Calculated properties

Crystal & System & Functional & Remark & Energy barrier for migration along [$\bar{1}$01] of the pair formed by Bi on a Cu site and a Cu vacancy [eV] & Energy barrier for migration along [1$\bar{2}$1] of the pair formed by Bi on a Cu site and a Cu vacancy [eV] \\
\hline
Bi diffusion along the coincidence interface of Cu(111) with bcc Ta(110) & 14:10 interface supercell, azimuthal rotation 10.2°, misfit strain of 3.1% and -2.7% taken up by Ta & r2SCAN & this method missed its lab check; an idealized interface & 1.49 & 1.49 \\